{"formula": "hexagonal La2O3", "sg": "P-3m1", "case": "Ba substituting for La, 1 in 12", "xc": "DFT (PBE)", "substitution energy E_sub [eV]": 4.2}
{"formula": "K2ClI(11-20) slab", "sg": "#166", "case": "t_film = 9.1 Å", "xc": "DFT-LDA", "VBM depth below vacuum [eV]": 5.5}
{"formula": "tetradymite-type Bi2Se2Te", "case": "ultrathin sheet, 3-layer slab", "xc": "r²SCAN+rVV10", "CBM depth below vacuum [eV]": 4.8}
{"formula": "A15 Nb3Ge", "sg": "#223", "case": "neutral Nb antisite on the Ge site (Nb_Ge), 32-atom host supercell", "xc": "DFT (PBE)", "density of states within about 0.4 eV of the Fermi energy [states/eV per atom]": 0.936}
{"formula": "Hf3Si3N8", "sg": "#146", "case": "C atom occupying a N lattice site (C_N) (next to 2 Si), 1 out of 16", "xc": "DFT (PBEsol)", "remark": "doubtful: it includes the strain energy of another functional's geometry", "substitution energy E_sub [eV]": 3.7}
{"formula": "Sn2S3Se", "sg": "#44", "case": "neutral vacancy on the Sn sublattice (V_Sn) (next to 5 S and 1 Se), 24-atom host supercell", "xc": "DFT (PBEsol)", "computed occupied-unoccupied gap [eV]": 0.041}
{"formula": "Ta2NbCo9(0001) slab", "sg": "#164", "case": "t_film = 12.6 Å", "xc": "DFT (PBE)", "density of states within about 0.2 eV of the Fermi energy [states/eV per atom]": 1.379}
{"formula": "LiMnRhO4", "sg": "Imma", "case": "neutral Mn-on-Rh antisite, 28-atom cell", "xc": "DFT (PBEsol)", "average outward relaxation of the first-neighbor shell around the defect [Å]": -0.100, "maximum host-atom displacement [Å]": 0.116}
{"formula": "Sb2Se3", "sg": "#62", "case": "ultrathin sheet, 1L", "xc": "PBE0@PBE", "computed VBM–CBM gap [eV]": 2.0, "measured": "bulk Sb2Se3 (Pnma): band gap 1.15 eV"}
{"formula": "TiZr2S6", "case": "sheet", "xc": "WC", "CBM depth below vacuum [eV]": 5.6}
{"formula": "InGa2Al3P2N4", "sg": "#8", "xc": "PET-MAD-S 1.6 (machine-learned potential)", "vL (polycrystal) [km s⁻¹]": 7.226, "vt (polycrystal) [km s⁻¹]": 4.029, "θD from the mean sound velocity [K]": 549.5}
{"formula": "TaW(010) slab", "sg": "#65", "case": "t_film = 18.5 Å", "xc": "DFT (PBE)", "E_vac − EF [eV]": 4.8}